Q: What does PBEsol give for SMoO6 (P4/mmm) (at p = 5 GPa)?
A: The lattice parameter a is 3.639 angstrom, the lattice constant c is 6.928 angstrom, the volumetric mass density is 4.055 g/cm^3, the average nearest-neighbor distance is 1.728 angstrom and the avg. NN distance at the S site (6 neighbors) is 1.738 angstrom.

Q: What does r²SCAN give for MoTiGe2 (P-6m2)?
A: The lattice parameter a is 3.042 angstrom, the lattice constant c is 7.944 angstrom, the volumetric mass density is 7.541 g/cm^3, the average nearest-neighbor distance is 2.631 angstrom, the minimum distance from Ge to its nearest neighbors is 2.611 angstrom and the longest Ge–X distance (X = first-shell neighbor) is 3.042 angstrom.

Q: What does PBE give for CsCl-type RhY?
A: The lattice parameter a is 3.434 angstrom, the volumetric mass density is 7.865 g/cm^3, the average nearest-neighbor distance is 2.974 angstrom, the minimum distance from Y to its nearest neighbors is 2.974 angstrom and the longest Y–X distance (X = first-shell neighbor) is 2.974 angstrom.
Experimentally, RhY (Pm-3m) has a = 3.41 Å (CsCl type, 298 K).

Q: What does PBE give for Cu2BaPBr (I4mm) ((001) biaxial strain, ε = +2%)?
A: The lattice parameter a is 4.229 angstrom, the lattice constant c is 14.35 angstrom, the volumetric mass density is 4.856 g/cm^3, the average nearest-neighbor distance is 2.725 angstrom, the minimum distance from P to its nearest neighbors is 2.243 angstrom and the longest P–X distance (X = first-shell neighbor) is 2.243 angstrom.

Task: estimate the PBEsol result for D022 NbAl3 (I4/mmm) (+1.5% biaxial strain in the (001) plane).
Answer: lattice parameter a 3.883 angstrom, lattice constant c 8.526 angstrom, volumetric mass density 4.491 g/cm^3, average nearest-neighbor distance 2.746 angstrom, minimum distance from Al to its nearest neighbors 2.746 angstrom and longest Al–X distance (X = first-shell neighbor) 2.883 angstrom
Measurements on unstrained NbAl3 (D0_22, I4/mmm) find a = 3.842, c = 8.604 Å (polycrystal, about 0.6 at.% Ni dissolved, X-ray diffraction). Measurements on unstrained NbAl3 (DO22, I4/mmm) find a density of 4.5 g/cm³ (approximate).

Q: What does PBE give for SnWO5 (I4mm) (at 10 GPa)?
A: The lattice parameter a is 5.306 angstrom, the lattice constant c is 8.644 angstrom, the volumetric mass density is 5.220 g/cm^3, the average nearest-neighbor distance is 1.840 angstrom and the avg. NN distance at the Sn site (5 neighbors) is 1.956 angstrom.

Task: estimate the PBEsol result for ordered PtSi0.25Ge0.75 (Pm) ((100) biaxial strain, ε = +1%).
Answer: lattice parameter a 5.650 angstrom, b lattice parameter 3.717 angstrom, lattice constant c 6.097 angstrom, volumetric mass density 13.31 g/cm^3, average nearest-neighbor distance 2.464 angstrom and minimum distance from Ge to its nearest neighbors 2.481 angstrom

Task: estimate the PBEsol result for V2Ti2Si3Ge (Pmm2) (-3% [001] uniaxial strain).
Answer: lattice parameter a 3.521 angstrom, b lattice parameter 4.307 angstrom, lattice constant c 7.188 angstrom, volumetric mass density 5.401 g/cm^3, average nearest-neighbor distance 2.480 angstrom and minimum distance from Ti to its nearest neighbors 2.508 angstrom